DFT results

Crystal  System  Functional  Remark  log10 kf(200 °C) in s⁻¹  log10 kf(300 °C) in s⁻¹  log10 kf(400 °C) in s⁻¹  Common logarithm of the reaction probability per surface collision from the gas phase at 300 °C, layer blocking not included
the reaction Rh(acac)(cod)* → Rh(acac)* + cod* on Rh(211) precovered with 11.2 H per nm²  1.78 nm² cell, acac: acetylacetonate, cod: 1,5-cyclooctadiene  harmonic transition-state theory on r²SCAN+rVV10//rev-vdW-DF2  the same calculation in rev-vdW-DF2 missed its lab check on clean surfaces' barriers; a lower path may have been missed; only an estimate, as no saddle converged; the slab's lower magnetic state isn't used; may be too fast, as any rise to the separated fragments isn't counted  -1.1  1.3  3.1  0.0